Calculated properties

[PBE0-D3(BJ)/SMD//B3LYP-D4] cleavage of the Si–N bond by HF in water for the Si(NH2)3-N(CH3)2 cluster model of SiCN, with 3 extra explicit water molecules and 1 M etchant, via an associative route (remark: this method missed its lab check; ωB97M-V's Si-N barriers are far below those from measured etch rates): maximum Gibbs energy rise from the reactants or any minimum to a later transition state at 25 °C = 31.4 kJ/mol, common logarithm of the transition-state theory (TST) rate per bond per second in 1 molar etchant at 25 °C = 7.3
[LAK on r2SCAN geometries] amorphous-phase InGaZnO4, O atom (bonded to 1 In, 1 Ga and 1 Zn; 2.87 Å from the defect) at an O vacancy (charge 0; the missing O was bonded to 2 In, 1 Ga and 1 Zn; nearest metals Ga at 1.4 Å, In at 2.0 Å, Zn at 2.5 Å, In at 2.7 Å and Zn at 3.2 Å) (remark: such values missed their lab check; a learned potential made the glass): electric quadrupole coupling constant C_Q of the O-17 nucleus = 4.69 MHz
[harmonic transition-state theory on rev-vdW-DF2] reaction RuCp(CO)2* → Ru(CO)2* + (Cp)* on Ru(10-15) (remark: this method missed its lab check on barriers): log10 k_f(200 °C) in s⁻¹ = 8.5, log10 k_f(300 °C) in s⁻¹ = 9.2, log10 k_f(400 °C) in s⁻¹ = 9.7, log10 of the reverse rate constant in s⁻¹ at 300 °C, per site at unit coverages = 6.9
[rev-vdW-DF2] pristine Si(001)(2×1), band of the bend of SiH bonded to three Si (2 modes per cell) at the reacting site after the step SiH2Cl2(g) → SiHCl2* + H* (at the two atoms of one dimer (bare Si and bare Si)), lateral cell size 2.4 nm² (remark: not checked against measurements; the product may have lower forms): out-of-plane IR intensity per cell = 0.5 km/mol
[HSE06] monoclinic hafnium oxide, Mo at an interstitial site, charge +2, spin 1, about Ci symmetry, nucleus: O with 1 Mo at 2.05 Å and 3 Hf at 2.16 to 2.20 Å, 2.05 Å from the atom with the most spin, mean of 2 alike (remark: the ground state is unsure): isotropic part of the ¹⁷O hyperfine tensor = -1.76 MHz, ¹⁷O anisotropic hfi parameter (A∥ − a)/2 = 3.49 MHz, ¹⁷O C_Q = 2.22 MHz, electric field gradient asymmetry parameter = 0.52, N↑ − N↓ in the atom's Voronoi cell = 0.097 electrons, net s-electron spin within the atom's projector augmented-wave sphere = 0.001 electrons
[scalar-relativistic r2SCAN] neutral He atom interacting with a neutral F atom in vacuum, lowest electronic state identified: highest occupied one-electron energy level at an internuclear separation of 0.6 Å = -3.23 eV, highest occupied one-electron energy level at an internuclear separation of 0.7 Å = -3.33 eV, highest occupied one-electron energy level at an internuclear separation of 0.8 Å = -3.75 eV, highest occupied one-electron energy level at an internuclear separation of 0.9 Å = -4.93 eV, highest occupied one-electron energy level at an internuclear separation of 1 Å = -6.62 eV, highest occupied one-electron energy level at an internuclear separation of 1.1 Å = -8.26 eV
[r2SCAN on HSE06 geometries] alpha-quartz silica [P3_221], C–C complex (C_O–C_Si), charge -1, spin 1/2, about C1 symmetry, nucleus: O with 1 C at 1.41 Å and 1 Si at 1.62 Å, 2.45 Å from the atom with the most spin (remark: this charge is never the stable one): ¹⁷O C_Q = -9.70 MHz, N↑ − N↓ in the atom's Voronoi cell = 0.027 electrons
[r2SCAN+rVV10//rev-vdW-DF2] molybdenum trifluoride [R-3c] (remark: not checked against measurements; has imaginary modes; open d shells are described poorly without a U): enthalpy of formation at 298 K from solid Mo and F2 gas at 1 bar (harmonic approximation) = -2.601 eV atom⁻¹
[PBEsol on r2SCAN geometries] rhodium [Fm-3m], substitutional Ru impurity (remark: not checked against measurements): solution energy of Ru relative to bulk Ru = 0.04 eV
[r2SCAN on r2SCAN+rVV10 geometries] a free-standing (101) film of 6 cation layers cut from tetragonal (P42/nmc) HfO2, indexed on a 3.6 × 3.6 × 5.2 Å cell, 1×2 cell, bare, doped with 2 Y for Hf and 1 O vacancy per 89 Å² cell, dopants in the outermost cation layer (remark: not checked against measurements; the doped film is only metastable): E_sol (from bixbyite Y2O3, releasing m-HfO2) = -1.115 eV per Y, change in E_vac(dopant side) − E_vac(far side) due to doping = -0.15 eV
[HSE06 ΔSCF on r2SCAN+rVV10 geometries] clean AlN(10-10) slab, C atom (bonded to H, 2 C and Mg; one of 4 alike) of intact adsorbed MgCp2, coverage = 1.08/nm2 (remark: its lab check passed, but had no case like this; partly dissociated, with a bond stretched by over 18%): C 1s BE (vs. E_vac of the adsorbate-free surface, one-point calibration to experiment) = 289.89 eV
[HSE06] CuAu-ordered GaAlAs2 [P-4m2], Na at an interstitial site, ordered alloy, chemical potentials referenced to the elemental phases (remark: a lower state may be missing; not checked against measurements): formation energy (E_F = E_g/2) = 0.87 eV, favored charge state for the Fermi level at the gap center = 1 e, formation energy in the +1 charge state with the Fermi level at the valence band maximum = -0.05 eV
[BEEF-vdW on rescaled rev-vdW-DF2 geometries] Br in place of one Ti atom 4.2 Å below the Al-terminated γ-TiAl(110) surface, indices of the four-atom cell (remark: the same calculation in rev-vdW-DF2 missed its lab check on pure metals): formation energy of substitutional Br on the Ti site relative to HBr(g) − 1/2 H2(g) and Ti(s) = 2.68 eV
[vdW-DF2] GeCl4(ads) on clean W(110), coverage 0.88 per nm², reacted: split into GeCl (on W) and 3 × Cl (on W), 3 Ge-Cl bonds opened (remark: the same calculation in r2SCAN+rVV10 missed its lab check): reactive adsorption energy E_ads vs. gas-phase adsorbate (more negative = stronger binding) = -5.15 eV
[r2SCAN ΔSCF] m-HfO2(010) with TiN(001) top and bottom electrodes and 3.7 additional O atoms per nm², Ti atom (bonded to 1 O at 2.00 Å and 5 N at 2.03 to 2.22 Å; in the electrode's outer plane) in a stack (remark: atoms' shifts narrowly missed their lab check; one small model of the interface): Ti 2p3/2 binding energy relative to the Fermi level, calibrated to one measured line = 455.72 eV, relative Ti 2p binding energy (mean line inside the electrode set to zero) = 0.75 eV
[transition-state theory on r2SCAN+rVV10] bare C54-TiSi2(001), reaction [C4H9S]* + MoCl5 → Cl* + [C4H9S]MoCl4 at a full inhibitor layer of butanethiol (bound by BuSH → C4H9S* + H*; 5.1 per nm²), less one molecule per cell,, 1.57 nm² cell, gas at 10 Pa (remark: not checked against measurements; no saddle was found; the products lie above the transition state; the slab has a lower form; with estimated vibrations): log10 of the net rate per site in s⁻¹ at 250 °C, ignoring competing reactions = -2.6, log10 of the net rate per site in s⁻¹ at 400 °C, ignoring competing reactions = 2.3, log10 of the net rate per site in s⁻¹ at 550 °C, ignoring competing reactions = 4.0
[HSE06 on r2SCAN geometries] amorphous indium zinc oxide with an atomic In:Zn ratio of 5:1, O atom (bonded to 3 In; to 4 In without the defect; 3.23 Å from the defect) at interstitial H (charge +1; as a hydroxyl; nearest metals Zn at 2.2 Å, In at 2.5 Å, In at 2.5 Å, Zn at 2.7 Å and In at 2.8 Å) (remark: such values missed their lab check; a learned potential made the glass): electric quadrupole coupling constant C_Q of the O-17 nucleus = 5.49 MHz
[ωB97X-D3(BJ)] gaseous BCl2(NSi2H6), name: dichloro(disilylamino)borane: Hirshfeld charge of the boron atom = 0.19 e, Hirshfeld charge per Cl atom = -0.05 e, Hirshfeld charge on the disilylamido ligand = -0.08 e
[scalar-relativistic r2SCAN] neutral Tc atom interacting with a neutral Ag atom in vacuum, sign convention: + for a positive Ag end, state: lowest found: dipole moment at a separation of 0.8 Å = -3.23 D, dipole moment at a separation of 0.9 Å = -3.59 D, dipole moment at a separation of 1 Å = -3.93 D, dipole moment at a separation of 1.1 Å = -4.17 D, dipole moment at a separation of 1.2 Å = -4.14 D, dipole moment at a separation of 1.3 Å = -3.85 D
[PBEsol + Boltzmann transport with a constant mean free path] pentaniobium trisilicide [I4/mcm], at the r2SCAN equilibrium geometry (remark: not checked against measurements): transverse orbital magnetoresistance Δρ/ρ at Bλ = 100 T nm (averaged over three axes) = 3.8 %, transverse orbital magnetoresistance Δρ/ρ at Bλ = 1000 T nm (averaged over three axes) = 71 %, longitudinal orbital magnetoresistance Δρ/ρ at Bℓ = 100 T nm, averaged over three axes = 2.0 %, longitudinal orbital magnetoresistance Δρ/ρ at Bℓ = 1000 T nm, averaged over three axes = 28 %
[r2SCAN+rVV10//rev-vdW-DF2] Ir(MeCp)(cod) adsorbed on Ir(211) precovered with 7.7 O per nm², 1.82 nm² cell, cod: 1,5-cyclooctadiene (remark: the same calculation in rev-vdW-DF2 missed its lab check on clean surfaces; an adsorbed state may be short-lived): E_ad (negative = bound) = -2.76 eV
[transition-state theory with Eckart tunneling on r2SCAN-D4//ωB97X-D3(BJ)] gas-phase reaction Al(CH3)3 + Si(OH)3(Si(OH)3) → Al(Si(OH)3)(CH3)2 + Si(OH)3(CH3), second reactant: a molecular model of an oxygen vacancy, which is an Si-Si bond; surface modeled: silica (remark: not checked against measurements; the pair has a much lower bound form, so the molecule may stay on the site instead; another of the model's groups binds in the highest saddle, which may lie too low): common logarithm of the high-pressure limiting rate coefficient in cm³ molecule⁻¹ s⁻¹ at 100 °C = -23.9, common logarithm of the high-pressure limiting rate coefficient in cm³ molecule⁻¹ s⁻¹ at 200 °C = -22.2, common logarithm of the high-pressure limiting rate coefficient in cm³ molecule⁻¹ s⁻¹ at 300 °C = -21.1, common logarithm of the high-pressure limiting rate coefficient in cm³ molecule⁻¹ s⁻¹ at 400 °C = -20.4
[ωB97M-V//ωB97X-D3(BJ)] gaseous BMe2, name: dimethylboron: positive-ion energy change on relaxing from the neutral's geometry = -1.27 eV
[r²SCAN] gallium nitride, Sn–vacancy complex (Sn_Ga–V_Ga), q = -2: avg. Bader charge (2 Ga sites, 3.5 Å from defect center) = 1.61 e, QTAIM charge of a single Ga atom 3.8 Å away from the defect centre = 1.61 e, avg. Bader charge (2 Ga sites, 4.1 Å from defect center) = 1.62 e, avg. Bader charge (2 Ga sites, 4.5 Å from defect center) = 1.61 e